Simulation summary

BaF2 in #225, fluorite structure, uniaxial tension along [111], all other stress components relaxed; r²SCAN (remark: not checked against measurements); ε_eng at peak tensile stress 15 %
BN in #194, layered hexagonal form, [10-10] tension, lateral stresses zero; r²SCAN+rVV10 (remark: not checked against measurements); ε_eng at peak tensile stress 17.5 %
Co in #225, under uniaxial tension along [100], all other stress components relaxed; RPBE (remark: not checked against measurements; in PBEsol an instability sets in before the peak); ε_eng at peak tensile stress 40 %